Relaxed structures from a DFT study of these cases:
- (2,4-dimethylpentadienyl)(ethylcyclopentadienyl)ruthenium adsorbed on amorphous MoO3 with 4.1 OH per nm² (a model of molybdenum's native oxide)
- the reaction Ru(EtCp)(dmpd) → RuC14H20* (in which its Ru-C bond parts; Ru(EtCp)(dmpd) = (2,4-dimethylpentadienyl)(ethylcyclopentadienyl)ruthenium) on amorphous MoO3 with 4.1 OH per nm² (a model of molybdenum's native oxide)
- the reaction O-H* + Ru(EtCp)(dmpd) → O-Ru(EtCp)* + Hdmpd (Ru(EtCp)(dmpd) = (2,4-dimethylpentadienyl)(ethylcyclopentadienyl)ruthenium) on amorphous MoO3 with 4.1 OH per nm² (a model of molybdenum's native oxide)
- the reaction O-H* + Ru(EtCp)(dmpd) → O-Ru(dmpd)* + EtCpH (Ru(EtCp)(dmpd) = (2,4-dimethylpentadienyl)(ethylcyclopentadienyl)ruthenium) on amorphous MoO3 with 4.1 OH per nm² (a model of molybdenum's native oxide)

They can include metastable forms and reference structures, such as a clean host or a free molecule. Learned potentials proposed many of the starting structures, and made any amorphous part.

A slab (C14H26Mo24O75Ru), relaxed in r2SCAN+rVV10 with the first 43 atoms held:
140
Lattice="13 0 0 -6.5 11.2583 0 0 0 35" pbc="T T F"
O -2.15 4.494 6
O -0.95 9.185 7.228
O 8.567 1.091 7.396
Mo -2.117 4.834 7.626
O -1.539 6.527 7.747
O 6.435 5.624 7.984
O 9.152 5.327 8.115
O -0.499 4.086 8.322
O 10.257 3.019 8.43
O 5.812 8.746 8.506
O 2.169 2.164 8.592
O 3.189 4.625 8.637
Mo -1.074 8.255 8.609
O 0.763 7.199 8.722
Mo 8.962 1.84 8.828
O 2.924 8.847 8.979
O 7.749 3.328 9.081
Mo 7.602 5.463 9.164
O -2.623 8.65 9.317
O 4.824 2.537 9.488
Mo 2.947 3.269 9.6
O 0.022 9.267 9.84
O 9.829 0.616 9.915
O -0.38 1.605 9.936
O 7.693 7.056 9.885
Mo 1.635 8.255 9.87
Mo -0.29 3.282 9.985
O -5.095 9.765 10.029
O 7.378 1.193 10.089
Mo 6.277 8.704 10.109
O -2.503 11.09 10.23
Mo 6.331 2.698 10.397
O 1.331 3.843 10.587
O 6.424 4.612 10.554
O -1.199 6.78 10.633
O 5.244 7.024 10.683
O 5.21 9.742 10.908
Mo -3.538 9.984 10.949
O 9.081 5.018 10.977
O -1.529 3.874 11.064
O 2.178 7.141 11.236
O 3.85 4.557 11.278
O 2.118 9.838 11.312
O 3.05 2.057 11.459
Mo 9.029 0.25 11.625
O 9.091 2.454 11.697
Mo 4.906 5.762 11.891
O -2.705 8.592 11.99
O 5.971 2.431 12.051
Mo 9.675 4.041 12.275
Mo -1.505 7.235 12.255
O -4.085 10.893 12.349
O 7.181 8.276 12.382
O 10.334 0.197 12.666
O 7.564 0.521 12.845
O 0.157 7.755 12.767
O -2.134 5.748 12.935
O 0.843 1.966 13.007
Mo 2.783 1.698 13.139
O 6.109 5.164 13.083
O 3.878 6.658 13.099
Mo 1.939 7.019 13.194
O 11.111 3.063 13.497
O 4.532 0.768 13.633
O 8.604 4.387 13.612
O 1.405 5.506 13.707
O 3.253 3.128 13.89
Mo 6.3 1.148 14.002
Mo 7.12 8.373 14.115
Mo -0.522 2.206 14.224
O -1.875 8.018 14.495
O 6.612 2.771 14.65
O 2.136 8.051 14.564
O 5.699 9.268 14.653
O -4.465 9.148 14.801
O 11.943 0.682 14.928
O 2.151 0.767 14.919
Mo 6.77 4.756 14.909
O 7.204 6.73 14.898
H -2.218 10.741 14.976
H 2.828 9.349 15.054
O 6.559 0.133 15.32
O 3.297 10.177 15.39
O 0.078 3.195 15.477
H -0.954 4.617 15.633
O 5.365 4.859 15.8
H 3.027 5.394 15.783
O -1.684 5.238 15.85
O -2.461 10.389 15.857
H 8.531 6.85 15.961
Mo -2.472 8.374 16.068
O 8.112 4.554 16.285
H 0.741 6.773 16.278
Mo 4.877 10.388 16.254
Mo -4.37 11.088 16.436
O -3.615 6.885 16.454
C 2.314 5.201 16.567
O 10.293 2.816 16.69
O -6.094 10.707 16.663
Mo 9.89 4.492 16.807
C 1.117 5.931 16.837
H 10.663 1.388 17.147
O -1.194 8.106 17.127
O 4.962 9.039 17.266
O 10.882 0.436 17.422
O -3.83 9.352 17.43
C 2.429 4.181 17.546
O 2.502 0.952 17.635
H 3.237 3.467 17.62
H -4.554 8.814 17.768
C 0.489 5.333 17.972
H 0.101 1.824 18.19
H 1.506 8.9 18.239
C 1.3 4.245 18.422
H -0.444 5.653 18.416
O 10.03 4.881 18.452
Ru 2.434 6.177 18.554
H 3.264 8.645 18.66
H 4.685 7.401 18.845
C 2.238 8.341 18.812
H -1.082 2.904 18.934
H 5.275 5.678 18.877
C -0.158 2.35 19.108
C 4.517 6.388 19.187
C 0.971 3.295 19.526
H -0.266 8.182 19.59
H 1.865 2.721 19.781
H -0.347 1.606 19.883
C 1.79 7.72 19.995
C 3.759 6.063 20.33
H 0.668 3.853 20.418
H 4.576 4.08 20.433
C 0.369 7.934 20.441
C 2.545 6.725 20.693
H -0.044 7.062 20.948
C 4.092 4.805 21.087
H 0.337 8.78 21.134
H 3.211 4.344 21.532
H 2.002 6.24 21.499
H 4.796 5.043 21.888

A slab (C7H14Mo24O75Ru), relaxed in r2SCAN+rVV10 with the first 43 atoms held:
121
Lattice="13 0 0 -6.5 11.2583 0 0 0 35" pbc="T T F"
O -2.151 4.494 6
O -0.95 9.185 7.228
O 8.567 1.091 7.396
Mo -2.117 4.834 7.626
O -1.539 6.527 7.747
O 6.435 5.624 7.984
O 9.152 5.327 8.115
O -0.499 4.087 8.322
O 10.257 3.019 8.429
O 5.813 8.746 8.506
O 2.169 2.164 8.592
O 3.189 4.625 8.637
Mo -1.074 8.255 8.609
O 0.763 7.199 8.722
Mo 8.963 1.84 8.828
O 2.924 8.847 8.979
O 7.749 3.328 9.081
Mo 7.602 5.463 9.164
O -2.623 8.65 9.317
O 4.824 2.537 9.488
Mo 2.947 3.269 9.6
O 0.022 9.267 9.84
O 9.829 0.616 9.915
O -0.38 1.605 9.936
O 7.693 7.056 9.885
Mo 1.635 8.255 9.87
Mo -0.291 3.282 9.985
O -5.095 9.765 10.029
O 7.378 1.193 10.089
Mo 6.277 8.704 10.109
O -2.503 11.09 10.23
Mo 6.331 2.698 10.397
O 1.331 3.843 10.587
O 6.424 4.612 10.554
O -1.199 6.78 10.633
O 5.244 7.024 10.683
O 5.21 9.742 10.908
Mo -3.538 9.984 10.949
O 9.081 5.018 10.977
O -1.529 3.874 11.064
O 2.178 7.141 11.236
O 3.85 4.557 11.278
O 2.118 9.838 11.312
O 3.039 2.063 11.444
Mo 9.013 0.249 11.615
O 9.078 2.456 11.705
Mo 4.916 5.754 11.883
O -2.701 8.588 11.978
O 5.978 2.443 12.055
Mo 9.692 4.034 12.27
Mo -1.487 7.245 12.257
O 7.124 8.295 12.331
O -4.083 10.922 12.333
O 10.316 0.192 12.645
O 0.165 7.76 12.747
O 7.546 0.514 12.854
O -2.08 5.734 12.978
Mo 2.816 1.752 13.148
O 6.131 5.123 13.088
O 3.912 6.649 13.087
O 0.953 2.261 13.152
Mo 1.967 7.035 13.215
O 11.109 3.054 13.538
O 4.589 0.709 13.602
O 8.657 4.404 13.627
O 3.504 3.116 13.847
O 1.434 5.554 13.816
Mo 6.305 1.169 14
Mo 7.074 8.388 14.067
Mo -0.525 2.178 14.277
O -1.864 8.017 14.419
O 12.078 0.52 14.532
O 2.159 8.143 14.496
O 6.585 2.853 14.633
O -4.514 9.185 14.725
O 5.612 9.15 14.659
H -1.753 5.409 14.772
O 7.218 6.717 14.794
O 2.207 0.801 14.866
Mo 6.749 4.754 14.9
H -2.208 10.747 14.887
H 2.796 9.581 15.068
O 6.588 0.23 15.359
O 3.222 10.422 15.361
O -1.669 5.271 15.739
O 5.347 4.966 15.764
H 8.472 6.93 15.762
O -2.432 10.389 15.774
O -0.257 2.768 15.892
Mo -2.461 8.397 15.995
O 8.034 4.64 16.243
Mo 4.86 10.445 16.209
O -3.683 6.937 16.28
Mo -4.348 11.08 16.369
O -6.051 10.672 16.555
Mo 9.866 4.764 16.775
O 10.111 3.043 16.964
O 11.224 0.66 17.131
O -1.219 8.054 17.053
O 4.778 9.184 17.328
O -3.8 9.35 17.362
O 2.514 0.922 17.587
H -4.517 8.812 17.715
Ru -1.038 2.446 17.805
O -2.972 5.35 18.348
H 1.625 3.227 18.462
C 0.674 3.019 18.928
H -0.357 5.017 18.972
H 9.309 1.134 19.137
C -0.374 3.958 19.181
H 0.788 0.809 19.277
C 0.227 1.728 19.357
C -1.47 3.227 19.754
H 4.845 11.076 19.848
C 11.891 1.855 19.878
H 10.564 3.648 19.985
C 9.545 0.957 20.188
C 11.041 0.729 20.369
H 8.985 0.084 20.52
H 9.196 1.814 20.766
H 11.27 0.568 21.43

A slab (C7H14Mo24O75Ru), relaxed in r2SCAN+rVV10 with the first 43 atoms held:
121
Lattice="13 0 0 -6.5 11.2583 0 0 0 35" pbc="T T F"
O -2.151 4.494 6
O -0.95 9.185 7.228
O 8.567 1.091 7.396
Mo -2.117 4.834 7.626
O -1.539 6.527 7.747
O 6.435 5.624 7.984
O 9.152 5.327 8.115
O -0.499 4.087 8.322
O 10.257 3.019 8.429
O 5.813 8.746 8.506
O 2.169 2.164 8.592
O 3.189 4.625 8.637
Mo -1.074 8.255 8.609
O 0.763 7.199 8.722
Mo 8.963 1.84 8.828
O 2.924 8.847 8.979
O 7.749 3.328 9.081
Mo 7.602 5.463 9.164
O -2.623 8.65 9.317
O 4.824 2.537 9.488
Mo 2.947 3.269 9.6
O 0.022 9.267 9.84
O 9.829 0.616 9.915
O -0.38 1.605 9.936
O 7.693 7.056 9.885
Mo 1.635 8.255 9.87
Mo -0.291 3.282 9.985
O -5.095 9.765 10.029
O 7.378 1.193 10.089
Mo 6.277 8.704 10.109
O -2.503 11.09 10.23
Mo 6.331 2.698 10.397
O 1.331 3.843 10.587
O 6.424 4.612 10.554
O -1.199 6.78 10.633
O 5.244 7.024 10.683
O 5.21 9.742 10.908
Mo -3.538 9.984 10.949
O 9.081 5.018 10.977
O -1.529 3.874 11.064
O 2.178 7.141 11.236
O 3.85 4.557 11.278
O 2.118 9.838 11.312
O 3.045 2.059 11.449
Mo 9.026 0.245 11.623
O 9.114 2.457 11.719
Mo 4.911 5.759 11.888
O -2.699 8.588 11.981
O 5.98 2.435 12.053
Mo 9.701 4.047 12.27
Mo -1.482 7.249 12.255
O -4.084 10.914 12.336
O 7.129 8.303 12.36
O 10.334 0.177 12.649
O 0.162 7.776 12.741
O 7.576 0.528 12.858
O -2.069 5.729 12.974
Mo 2.85 1.741 13.149
O 0.939 2.204 13.133
O 6.13 5.152 13.067
O 3.901 6.66 13.102
Mo 1.978 7.052 13.215
O 4.571 0.735 13.618
O 11.156 3.064 13.57
O 8.671 4.406 13.634
O 3.457 3.142 13.849
O 1.419 5.584 13.826
Mo 6.323 1.163 14.014
Mo 7.085 8.387 14.093
Mo -0.493 2.171 14.285
O -1.876 8.01 14.433
O 2.15 8.183 14.486
O 12.058 0.536 14.581
O 6.614 2.802 14.649
H -1.745 5.423 14.737
O -4.504 9.192 14.745
O 5.624 9.166 14.706
O 7.232 6.736 14.839
O 2.195 0.8 14.876
Mo 6.742 4.772 14.903
H -2.195 10.753 14.899
H 2.788 9.557 15.08
O 6.582 0.171 15.345
O 3.244 10.376 15.411
O -1.684 5.322 15.709
O 5.349 4.928 15.784
H 8.475 6.939 15.842
O -2.431 10.392 15.783
O -0.121 2.763 15.904
Mo -2.45 8.395 16.014
Mo 4.88 10.399 16.235
O 8.093 4.602 16.294
O -3.674 6.952 16.351
Mo -4.336 11.079 16.372
O -6.042 10.661 16.587
Mo 9.869 4.73 16.735
O 10.292 3.014 16.817
O -1.192 8.072 17.061
O 11.24 0.625 17.181
O 4.794 9.153 17.364
O -3.783 9.362 17.387
O 2.534 0.927 17.586
Ru -0.965 2.38 17.743
H -4.5 8.813 17.719
O -2.919 5.241 18.333
H 1.665 3.14 18.55
C 0.703 2.901 18.977
H 9.311 1.049 19.084
H -0.38 4.876 19.06
H 0.825 0.682 19.231
C 0.256 1.591 19.331
C -0.368 3.814 19.252
H 4.852 10.926 19.671
C 11.912 1.694 19.845
C -1.462 3.059 19.78
H 10.564 3.465 20.001
C 9.562 0.791 20.114
C 11.058 0.542 20.257
H 2.504 11.152 20.382
H 9.223 1.599 20.765
H 11.307 0.308 21.299

A slab (C14H26Mo24O75Ru), relaxed in r2SCAN+rVV10 with the first 43 atoms held:
140
Lattice="13 0 0 -6.5 11.2583 0 0 0 35" pbc="T T F"
O -2.151 4.494 6
O -0.95 9.185 7.228
O 8.567 1.091 7.396
Mo -2.117 4.834 7.626
O -1.539 6.527 7.747
O 6.435 5.624 7.984
O 9.152 5.327 8.115
O -0.499 4.087 8.322
O 10.257 3.019 8.429
O 5.813 8.746 8.506
O 2.169 2.164 8.592
O 3.189 4.625 8.637
Mo -1.074 8.255 8.609
O 0.763 7.199 8.722
Mo 8.963 1.84 8.828
O 2.924 8.847 8.979
O 7.749 3.328 9.081
Mo 7.602 5.463 9.164
O -2.623 8.65 9.317
O 4.824 2.537 9.488
Mo 2.947 3.269 9.6
O 0.022 9.267 9.84
O 9.829 0.616 9.915
O -0.38 1.605 9.936
O 7.693 7.056 9.885
Mo 1.635 8.255 9.87
Mo -0.291 3.282 9.985
O -5.095 9.765 10.029
O 7.378 1.193 10.089
Mo 6.277 8.704 10.109
O -2.503 11.09 10.23
Mo 6.331 2.698 10.397
O 1.331 3.843 10.587
O 6.424 4.612 10.554
O -1.199 6.78 10.633
O 5.244 7.024 10.683
O 5.21 9.742 10.908
Mo -3.538 9.984 10.949
O 9.081 5.018 10.977
O -1.529 3.874 11.064
O 2.178 7.141 11.236
O 3.85 4.557 11.278
O 2.118 9.838 11.312
O 3.025 2.055 11.424
Mo 9.031 0.247 11.633
O 9.077 2.467 11.747
Mo 4.907 5.76 11.889
O 5.993 2.415 12.049
O -2.671 8.617 12.04
Mo -1.453 7.274 12.244
Mo 9.689 4.053 12.287
O -4.119 10.88 12.337
O 7.12 8.248 12.394
O 10.343 0.189 12.664
O 0.181 7.848 12.703
O 7.587 0.487 12.908
O 0.854 1.97 13.031
O -2.063 5.803 13.03
Mo 2.804 1.719 13.118
O 6.097 5.143 13.083
O 3.889 6.679 13.115
Mo 2.011 7.153 13.21
O 4.524 0.799 13.466
O 11.162 3.142 13.478
O 8.681 4.44 13.667
O 3.255 3.166 13.84
O 1.383 5.768 13.945
Mo 6.246 1.136 13.952
Mo 7.163 8.329 14.124
Mo -0.483 2.289 14.239
O 2.201 8.406 14.37
O 6.573 2.754 14.58
O -1.614 7.978 14.642
O -4.187 8.814 14.699
O 5.962 9.387 14.844
O 12.006 0.766 14.924
Mo 6.677 4.71 14.911
H -1.561 5.624 14.897
O 7.062 6.688 14.904
O 2.3 0.777 14.952
H 3.025 9.517 15.026
O 6.296 0.132 15.353
O 0.166 3.289 15.476
O 3.516 10.257 15.496
H -0.722 4.559 15.725
O -1.429 5.274 15.805
H 8.512 6.639 15.777
O 5.319 4.764 15.854
Mo -2.663 8.381 15.911
H -1.529 10.803 15.899
O -2.391 10.349 16.15
O -3.585 6.623 16.166
H 3.596 7.338 16.174
O 10.375 2.944 16.341
O 8.008 4.424 16.34
H 0.841 9.514 16.341
Mo 5.042 10.577 16.409
Mo -4.242 11.236 16.539
H 3.243 5.666 16.614
Mo 9.772 4.545 16.696
H 1.16 6.935 16.82
O -6.003 11.058 16.776
H 10.732 1.593 17.037
C 3.295 6.685 16.995
O -4.151 9.303 17.298
C 1.338 9.6 17.296
O 10.96 0.695 17.453
O -1.654 8.053 17.453
H -5.025 8.942 17.493
O 5.172 9.297 17.495
C 1.941 7.09 17.572
H 7.708 0.531 17.71
O 2.755 1.084 17.697
H 4.078 6.728 17.754
C 1.887 8.51 18.03
C 1.515 10.805 18.03
O 9.928 4.71 18.36
H 1.712 6.425 18.407
H -0.536 6.047 18.564
C -1.675 8.516 18.721
H -2.547 9.12 18.944
C 2.408 9.056 19.249
Ru 0.258 9.46 19.224
C 2.189 10.472 19.246
C -0.67 6.323 19.609
C -0.988 7.78 19.744
H -2.094 10.737 19.748
H -1.5 5.727 19.995
H 2.916 8.495 20.021
H 2.504 11.168 20.008
H 0.233 6.062 20.162
C -1.119 10.821 20.208
H 5.681 0.593 20.374
C -0.642 8.469 20.944
C -0.622 9.885 21.159
H -0.112 7.874 21.683
H 7.093 0.09 22.151
C 0.146 10.376 22.357
H 0.934 9.684 22.656
H -0.534 10.504 23.205

A slab (C14H26Mo24O75Ru), relaxed in r2SCAN+rVV10 with the first 43 atoms held:
140
Lattice="13 0 0 -6.5 11.2583 0 0 0 35" pbc="T T F"
O -2.151 4.494 6
O -0.95 9.185 7.228
O 8.567 1.091 7.396
Mo -2.117 4.834 7.626
O -1.539 6.527 7.747
O 6.435 5.624 7.984
O 9.152 5.327 8.115
O -0.499 4.087 8.322
O 10.257 3.019 8.429
O 5.813 8.746 8.506
O 2.169 2.164 8.592
O 3.189 4.625 8.637
Mo -1.074 8.255 8.609
O 0.763 7.199 8.722
Mo 8.963 1.84 8.828
O 2.924 8.847 8.979
O 7.749 3.328 9.081
Mo 7.602 5.463 9.164
O -2.623 8.65 9.317
O 4.824 2.537 9.488
Mo 2.947 3.269 9.6
O 0.022 9.267 9.84
O 9.829 0.616 9.915
O -0.38 1.605 9.936
O 7.693 7.056 9.885
Mo 1.635 8.255 9.87
Mo -0.291 3.282 9.985
O -5.095 9.765 10.029
O 7.378 1.193 10.089
Mo 6.277 8.704 10.109
O -2.503 11.09 10.23
Mo 6.331 2.698 10.397
O 1.331 3.843 10.587
O 6.424 4.612 10.554
O -1.199 6.78 10.633
O 5.244 7.024 10.683
O 5.21 9.742 10.908
Mo -3.538 9.984 10.949
O 9.081 5.018 10.977
O -1.529 3.874 11.064
O 2.178 7.141 11.236
O 3.85 4.557 11.278
O 2.118 9.838 11.312
O 3.037 2.053 11.43
Mo 9.028 0.25 11.627
O 9.082 2.456 11.732
Mo 4.897 5.767 11.893
O -2.688 8.602 12.024
O 5.997 2.434 12.053
Mo 9.679 4.05 12.286
Mo -1.48 7.252 12.253
O -4.113 10.89 12.335
O 7.093 8.239 12.392
O 10.331 0.197 12.666
O 0.178 7.817 12.714
O 7.562 0.485 12.884
O 0.868 2.024 13.024
O -2.11 5.77 12.965
Mo 2.801 1.72 13.123
O 6.101 5.132 13.071
O 3.885 6.672 13.1
Mo 1.97 7.141 13.212
O 4.55 0.793 13.485
O 11.154 3.142 13.474
O 8.64 4.415 13.645
O 3.296 3.155 13.84
Mo 6.257 1.127 13.97
O 1.404 5.733 13.951
Mo 7.231 8.327 14.117
Mo -0.476 2.321 14.237
O 2.221 8.355 14.396
O 6.575 2.751 14.616
O -1.632 7.879 14.627
O -4.15 8.868 14.585
O 6.033 9.39 14.838
O 2.289 0.782 14.924
O 12.034 0.784 14.9
Mo 6.683 4.711 14.903
O 7.14 6.693 14.904
H 3.047 9.5 15.037
O 6.392 0.14 15.359
O 3.555 10.272 15.424
O 0.167 3.31 15.487
H -1.272 5.978 15.504
O 5.281 4.836 15.773
H 8.589 6.577 15.778
H -0.644 4.55 15.915
Mo -2.624 8.37 15.953
H -1.497 10.804 16.045
O -2.373 10.354 16.124
O -1.315 5.264 16.164
O -3.511 6.532 16.165
O 10.383 2.967 16.294
O 7.992 4.421 16.322
H 3.381 7.031 16.257
H 0.856 9.387 16.37
Mo 5.065 10.564 16.373
Mo -4.232 11.224 16.509
Mo 9.769 4.528 16.748
H 2.984 5.4 16.8
O -5.992 11.075 16.772
H 10.765 1.568 17.03
H 0.963 6.804 17.013
C 3.088 6.435 17.124
O -4.19 9.275 17.202
C 1.373 9.481 17.313
O 10.987 0.677 17.434
H -5.054 8.917 17.44
O 5.166 9.266 17.435
H 7.949 0.431 17.609
O -1.732 8.057 17.554
O 2.789 1.055 17.67
C 1.78 6.944 17.728
H 3.903 6.488 17.848
C 1.68 10.7 17.972
C 1.841 8.388 18.106
O 9.84 4.582 18.42
H 1.535 6.341 18.606
C -1.617 8.803 18.718
H -2.414 9.533 18.795
H -0.812 6.21 18.872
C 2.351 10.377 19.194
C 2.447 8.953 19.276
Ru 0.322 9.538 19.25
H -1.94 11.087 19.645
C -1.015 6.589 19.872
C -1.146 8.082 19.871
H 2.741 11.087 19.907
H 5.966 0.857 20.121
H 2.925 8.394 20.067
C -0.942 11.11 20.061
H -1.952 6.131 20.203
H -0.218 6.261 20.54
C -0.725 8.817 21.018
C -0.534 10.231 21.107
H -0.294 8.224 21.82
H 7.323 0.384 21.981
C 0.27 10.749 22.27
H 0.977 10.007 22.646
H -0.398 11.03 23.089

A slab (C14H26Mo24O75Ru), relaxed in r2SCAN+rVV10 with the first 43 atoms held:
140
Lattice="13 0 0 -6.5 11.2583 0 0 0 35" pbc="T T F"
O -2.15 4.494 6
O -0.95 9.185 7.229
O 8.567 1.091 7.396
Mo -2.117 4.834 7.626
O -1.539 6.527 7.747
O 6.435 5.624 7.984
O 9.152 5.327 8.115
O -0.499 4.086 8.322
O 10.257 3.019 8.43
O 5.812 8.746 8.506
O 2.169 2.164 8.592
O 3.189 4.625 8.637
Mo -1.074 8.255 8.609
O 0.763 7.199 8.722
Mo 8.962 1.84 8.828
O 2.924 8.847 8.979
O 7.749 3.328 9.081
Mo 7.602 5.463 9.164
O -2.623 8.65 9.317
O 4.824 2.537 9.488
Mo 2.947 3.269 9.6
O 0.022 9.267 9.84
O 9.829 0.616 9.915
O -0.38 1.605 9.937
O 7.693 7.056 9.885
Mo 1.635 8.255 9.87
Mo -0.29 3.282 9.985
O -5.095 9.765 10.029
O 7.378 1.193 10.089
Mo 6.277 8.704 10.109
O -2.503 11.09 10.23
Mo 6.331 2.698 10.397
O 1.331 3.843 10.587
O 6.424 4.612 10.554
O -1.199 6.78 10.633
O 5.244 7.024 10.683
O 5.21 9.742 10.908
Mo -3.538 9.984 10.949
O 9.081 5.018 10.977
O -1.529 3.874 11.064
O 2.178 7.141 11.236
O 3.85 4.557 11.278
O 2.118 9.838 11.312
O 3.02 2.058 11.448
Mo 9.039 0.248 11.63
O 9.094 2.451 11.733
Mo 4.897 5.768 11.891
O -2.686 8.607 12.02
O 6.001 2.43 12.054
Mo 9.671 4.051 12.29
Mo -1.485 7.249 12.252
O -4.119 10.893 12.334
O 7.133 8.225 12.389
O 10.346 0.182 12.663
O 0.178 7.792 12.73
O 7.58 0.485 12.896
O -2.14 5.78 12.956
Mo 2.807 1.712 13.139
O 0.894 2.073 13.128
O 6.101 5.124 13.063
O 3.901 6.687 13.096
Mo 1.979 7.145 13.213
O 4.563 0.755 13.451
O 11.146 3.167 13.498
O 8.609 4.4 13.633
O 3.364 3.12 13.866
Mo 6.253 1.107 13.965
O 1.456 5.724 13.954
Mo 7.219 8.319 14.116
Mo -0.478 2.405 14.311
O 2.235 8.36 14.398
O 6.548 2.732 14.62
O -1.674 7.933 14.578
O -4.189 8.891 14.653
O 5.979 9.379 14.765
Mo 6.67 4.694 14.892
O 7.13 6.683 14.902
O 2.365 0.736 14.959
O 12.051 0.862 14.973
H 3.054 9.545 15.009
O 6.371 0.11 15.353
O 3.556 10.329 15.378
O 0.115 3.424 15.559
O 5.265 4.829 15.754
H 8.574 6.523 15.791
Mo -2.617 8.282 15.952
H -1.473 10.719 16.006
O -3.535 6.48 16.202
H 3.479 6.933 16.209
O -2.333 10.262 16.198
O 7.955 4.398 16.32
H -0.625 4.637 16.323
O 10.357 2.98 16.401
H 0.95 9.513 16.371
Mo 5.071 10.536 16.351
H 2.862 5.304 16.498
Mo -4.197 11.125 16.512
H 0.985 6.904 16.6
O -1.334 5.212 16.731
O -5.966 10.923 16.714
Mo 9.686 4.496 16.905
H -1.058 6.108 17.004
C 3.014 6.283 16.952
H 10.808 1.52 17.1
O -4.126 9.177 17.266
C 1.455 9.456 17.322
C 1.691 6.866 17.438
O 5.105 9.2 17.366
O 11.033 0.623 17.474
O -1.623 7.824 17.509
H -4.992 8.813 17.483
O 2.75 0.953 17.704
H 3.72 6.172 17.778
H 8.187 0.342 17.88
C 1.834 8.248 17.992
C 1.854 10.561 18.119
H 1.27 6.198 18.196
O 9.565 4.474 18.578
C -1.513 8.612 18.67
H -2.305 9.348 18.698
H -0.632 5.979 19.077
C 2.479 8.631 19.216
Ru 0.391 9.354 19.238
C 2.497 10.056 19.288
H -1.877 10.932 19.473
C -1.11 7.933 19.873
H 2.913 7.954 19.938
C -0.894 10.967 19.922
H 6.018 0.714 19.952
C -1.018 6.44 19.983
H 2.928 10.651 20.079
H -2.01 6.012 20.157
H -0.367 6.149 20.807
C -0.73 8.723 20.998
C -0.532 10.138 21.026
H -0.342 8.169 21.849
H 7.303 0.322 21.882
C 0.226 10.71 22.194
H 0.904 9.983 22.642
H -0.475 11.044 22.965

A slab (C14H26Mo24O75Ru), relaxed in r2SCAN+rVV10 with the first 43 atoms held:
140
Lattice="13 0 0 -6.5 11.2583 0 0 0 35" pbc="T T F"
O -2.15 4.494 6
O -0.95 9.185 7.228
O 8.567 1.091 7.396
Mo -2.117 4.834 7.626
O -1.539 6.527 7.747
O 6.435 5.624 7.984
O 9.152 5.327 8.115
O -0.499 4.086 8.322
O 10.257 3.019 8.43
O 5.812 8.746 8.506
O 2.169 2.164 8.592
O 3.189 4.625 8.637
Mo -1.074 8.255 8.609
O 0.763 7.199 8.722
Mo 8.962 1.84 8.828
O 2.924 8.847 8.979
O 7.749 3.328 9.081
Mo 7.602 5.463 9.164
O -2.623 8.65 9.317
O 4.824 2.537 9.488
Mo 2.947 3.269 9.6
O 0.022 9.267 9.84
O 9.829 0.616 9.915
O -0.38 1.605 9.936
O 7.693 7.056 9.885
Mo 1.635 8.255 9.87
Mo -0.29 3.282 9.985
O -5.095 9.765 10.029
O 7.378 1.193 10.089
Mo 6.277 8.704 10.109
O -2.503 11.09 10.23
Mo 6.331 2.698 10.397
O 1.331 3.843 10.587
O 6.424 4.612 10.554
O -1.199 6.78 10.633
O 5.244 7.024 10.683
O 5.21 9.742 10.908
Mo -3.538 9.984 10.949
O 9.081 5.018 10.977
O -1.529 3.874 11.064
O 2.178 7.141 11.236
O 3.85 4.557 11.278
O 2.118 9.838 11.312
O 2.984 2.022 11.416
Mo 8.995 0.254 11.642
O 9.12 2.457 11.741
Mo 4.885 5.782 11.88
O -2.691 8.595 11.993
O 6.043 2.489 12.067
Mo 9.699 4.054 12.285
Mo -1.489 7.249 12.259
O 7.271 8.239 12.323
O -4.092 10.881 12.353
O 10.272 0.193 12.714
O 0.19 7.784 12.72
O 7.474 0.486 12.819
O 6.164 5.227 13.027
O -2.12 5.763 12.955
Mo 2.816 1.676 13.111
O 3.889 6.677 13.09
O 0.869 1.88 13.208
Mo 1.942 7.081 13.2
O 4.612 0.836 13.451
O -1.729 3.152 13.511
O 8.684 4.364 13.687
O 3.294 3.143 13.775
O 1.436 5.596 13.821
Mo 6.289 1.252 14
Mo 7.259 8.362 14.055
Mo -0.462 2.293 14.412
O -1.714 7.95 14.473
O 2.192 8.194 14.489
O 5.884 9.351 14.543
O 6.089 2.939 14.628
O -4.297 9.122 14.695
O 8.515 1.853 14.87
Mo 6.483 4.85 14.895
O 7.286 6.722 14.871
O 2.418 0.745 14.989
H 2.966 9.345 15.047
O 11.879 0.847 15.154
O 6.326 0.234 15.376
H -2.318 4.528 15.463
O 3.511 10.101 15.456
O 0.306 3.221 15.671
H 2.665 4.434 15.687
O 5.124 5.316 15.712
H 8.728 6.58 15.779
H -1.482 10.718 15.776
O 10.615 3.756 16.049
Mo -2.387 8.202 16.049
O -2.305 10.217 16.041
H 0.699 5.721 16.129
Mo 8.946 2.912 16.157
H 3.143 2.778 16.321
O 7.681 4.192 16.346
O -3.423 6.655 16.27
Mo 5.089 10.219 16.316
Mo -4.182 10.957 16.413
C 2.853 3.801 16.544
O -5.962 10.682 16.602
H 1.556 8.425 16.87
O -1.15 7.928 17.147
O 5.281 8.739 17.084
C 0.834 5.707 17.218
O -3.902 9.088 17.306
H -4.699 8.566 17.456
O 9.107 1.964 17.573
Ru 1.013 3.654 17.63
C 2.033 6.486 17.646
O 2.688 0.723 17.697
H 10.268 0.66 17.663
H -0.071 6.118 17.654
O 4.496 11.256 17.725
C 3.217 4.354 17.774
C 1.899 7.965 17.8
C 3.149 5.815 17.944
H 11.26 2.508 18.137
H 2.844 8.42 18.097
H 4.038 6.322 18.313
H 5.174 3.934 18.423
H 4.098 2.536 18.538
H 1.135 8.205 18.547
H 0.343 0.925 18.705
C -0.858 2.799 18.678
C 4.157 3.614 18.681
C 0.248 1.962 18.984
H -1.262 4.939 19.076
C -0.6 4.092 19.166
C 1.231 2.768 19.614
H 4.01 3.854 19.736
C 0.712 4.11 19.749
H 2.188 2.425 19.976
H 0.978 6.175 20.159
C 1.274 5.211 20.581
H 2.365 5.185 20.551
C 0.784 5.101 22.027
H -0.305 5.154 22.074
H 1.09 4.153 22.473
H 1.191 5.911 22.634
